First-principles data

manganese at the coincidence-lattice interface of molybdenum (110) with the tantalum-terminated (0001) face of WC-type TaN (area per solute 1.05 nm², supercell with 15:14 surface cells, rotation angle 0.4°, in-plane strains in TaN of 1.4% and -0.7%) was studied in r2SCAN meta-GGA (remark: not checked against measurements; an idealized interface, with no sites tried inside the TaN; the host has moments that may be an artifact), where its free-surface segregation energy of a solute from a substitutional site in bulk Mo to the TaN fracture surface (negative if bound) equals -0.53 eV.
An O atom (bonded to 1 In and 4 Zn; 3.44 Å from the defect) at an O vacancy holding one H (charge +1; as H on metal; the missing O was bonded to 2 In and 1 Zn; nearest metals Zn at 1.8 Å, In at 2.1 Å, In at 2.1 Å, Ga at 3.3 Å and Zn at 3.5 Å) in a-InGaZnO4 (cooling rate 3 K/ps) was studied in r2SCAN meta-GGA (remark: such values missed their lab check; a learned potential made the glass), where its NQCC C_Q for ¹⁷O equals -2.33 MHz and its asymmetry parameter η of the electric field gradient tensor equals 0.69.
Within r2SCAN with HSE06 band edges + a polaron self-interaction correction, lithium replacing hafnium (Li_Hf) in m-hafnia (remark: a charge may not be stable) is found to have a 0–0 transition energy for electron capture starting from charge state -2 of 4.09 eV, a relaxation energy for electron capture in charge state -2 of 1.22 eV, an avg. phonon energy (e⁻ capture at q = -2) of 49 meV, a lower bound on the Huang–Rhys factor S for electron capture in charge state -2 of 24.9, a classical barrier height Eb for radiationless electron capture at defect charge -2 of 1.70 eV and a 300 K emission peak width (FWHM) for capture of a CBM electron by the -2 charge state of 0.67 eV.
Within transition-state theory on optB88-vdW//r2SCAN+rVV10, (2,4-dimethylpentadienyl)(ethylcyclopentadienyl)ruthenium adsorbed on a full inhibitor layer of (dimethylamino)trimethylsilane (bound by SiMe3(NMe2) → SiC5H14N* + ½ H2; 1.9 per nm²) on bare (0001) face of ruthenium (1.57 nm² of surface per supercell) (remark: not checked against measurements; with estimated vibrations) is found to have a 150 °C rate constant for desorption as the intact molecule, as log10(k/s⁻¹) of 10.2, a 250 °C rate constant for desorption as the intact molecule, as log10(k/s⁻¹) of 11.9 and a 350 °C rate constant for desorption as the intact molecule, as log10(k/s⁻¹) of 13.0.
Within PBEsol at r2SCAN's lattice, an oxygen–carbon defect pair (O_i–C_Al) in corundum (aluminum oxide) (charge +2, C1 symmetry, local vibrational mode: the 2nd highest of 5) (remark: its lab check passed, but had no case like this) is found to have a vibrational frequency in the harmonic approximation of 1089 cm-1.
BaPt2Cd4 (P42/mnm) (r2SCAN lattice parameters and atomic positions) was studied in DFT (PBEsol), where its Fermi velocity averaged over the Fermi surface equals 7.74 ×10⁵ m/s.
Solute Cu atoms in VN (vanadium mononitride) (P-6m2) (chemical potentials bounded by the elemental phases or spontaneous vacancy formation, competing compounds not considered) was studied in optB86b-vdW on r2SCAN geometries (remark: the same calculation in r2SCAN missed its lab check; this route is in doubt), where its activation energy for V-vacancy-mediated diffusion at equilibrium under V-rich conditions, referenced to the most stable site equals 6.71 eV, its activation energy for N-vacancy-mediated diffusion at equilibrium under V-rich conditions, referenced to the most stable site equals 4.59 eV, its activation energy for V-vacancy-mediated diffusion at equilibrium under N-rich conditions, referenced to the most stable site equals 3.97 eV and its activation energy for N-vacancy-mediated diffusion at equilibrium under N-rich conditions, referenced to the most stable site equals 12.79 eV.
the gas-phase reaction [Ba(OH)2]2 → 2 Ba(OH)2 was studied in ωB97M-V//PBE0-D3(BJ) (remark: not checked against measurements), where its ΔH_diss(298 K) equals 215.1 kJ/mol, its reaction free energy at 298 K and 1 bar equals 169 kJ/mol, its reaction free energy at 500 K and 1 bar equals 137 kJ/mol and its reaction free energy at 700 K and 1 bar equals 106 kJ/mol.
Within HSE06 on r2SCAN geometries, a Ga atom (neighbours O at 1.89, 1.90 and 1.90 Å; H at 1.88 Å; nearest metal Zn at 3.00 Å; 1.66 Å from the defect) with the most spin in its sphere at an O vacancy holding one H (charge 0; as H on metal; the missing O was bonded to 2 Ga and 1 Zn; nearest metals Ga at 1.7 Å, Ga at 2.0 Å, Zn at 2.2 Å, Ga at 3.3 Å and Ga at 3.3 Å) in amorphous indium gallium zinc oxide with an atomic ratio of In:Ga:Zn = 1:4:1 (remark: not checked against measurements; a learned potential made the glass; it may ionize in a larger cell; this method's Ga and In couplings were 30 to 70% too small in two measured radicals; the isotropic part lacks core polarization; this form is never the stable one in HSE06) is found to have an a_iso for ⁶⁹Ga of 2620 MHz, a ⁶⁹Ga hyperfine tensor principal component with the smallest absolute value of 2570 MHz, a ⁶⁹Ga HFC tensor principal value of intermediate magnitude of 2576 MHz and a principal ⁶⁹Ga HFCC (largest in magnitude) of 2715 MHz.
substitutional Ta on the W site next to Se vacancy in freestanding 2H-WSe2 monolayer was studied in rev-vdW-DF2 (remark: a carrier spreads over the cell; a lower bound, as the guest's own compounds aren't counted; not checked against measurements), where its formation energy at q = 0 under tungsten-rich conditions with body-centered cubic tantalum as the Ta source equals 1.28 eV and its formation energy at q = 0 under selenium-rich conditions with body-centered cubic tantalum as the Ta source equals 0.54 eV.
Within r2SCAN meta-GGA, an In atom (bonded to 5 O; to 6 O without the defect; 2.51 Å from the defect) at interstitial H (charge -1; as a hydroxyl; nearest metals In at 2.5 Å, Zn at 2.7 Å, In at 2.8 Å, In at 2.8 Å and In at 3.1 Å) in amorphous indium gallium zinc oxide with an atomic ratio of In:Ga:Zn = 2:1:3 (remark: not checked against measurements; a learned potential made the glass; it may ionize in a larger cell; metals trap two of the electrons, and in HSE06 such forms are almost never as stable as charge +1; includes a lasting rearrangement of the glass; without the cell's charged background, about 0.2 eV higher per unit of positive charge; with the core hole its sign may differ) is found to have an In 1s binding energy shift in the initial-state approximation, relative to the In mean in the pristine film of -0.06 eV and an initial-state In 1s core-level binding energy shift relative to the same atom in the defect-free structure of 0.18 eV.
tetragonal (P42/nmc) Hf0.5Zr0.5O2 co-doped with Al on 6.25% and Ga on 6.25% of the cation sites, with compensating vacancies on 3.12% of the O sites (unstressed, disorder represented by a single Hf14Zr14Al2Ga2O62 quasirandom cell) was studied in HSE06 hybrid DFT (remark: the same calculation in r2SCAN+rVV10 missed its lab check; the tetragonal cell is distorted, and is tetragonal only on average), where its mean strain-clamped static permittivity, electronic plus ionic equals 28.1, its smallest eigenvalue of the static εr tensor at zero strain change equals 18.5, its intermediate principal static dielectric constant (strain-clamped) equals 27.6 and its maximum principal value of the clamped static dielectric tensor (constant strain) equals 38.3.